Q: What does r²SCAN+rVV10 give for Pb1 Te4 Y2 (P2/m)?
A: The bulk modulus B is 38 GPa.

Task: estimate the DFT-r2SCAN result for Ca2MgGe2 (C2/m).
Answer: E_form of the lowest-energy stoichiometric antisite pair 1.49 eV

Task: estimate the DFT-r2SCAN result for Er1 Pd2 Si2 (I4/mmm).
Answer: density 8.67 g/cc, E_hull (compound itself excluded from the hull) -66 meV per atom and total DOS at the Fermi energy 0.42 per eV per atom

Q: What does r²SCAN+U give for Na3Cu2FeO6 (C2/m)?
A: The bulk modulus B is 127 GPa.